Task: estimate the OFR2 result for CaP₄ [No. 14].
Answer: CBM effective mass 0.74 m0

Q: What does r²SCAN give for Ga₂Y₂BN₅ [No. 44]?
A: The CBM effective mass is 0.24 m0.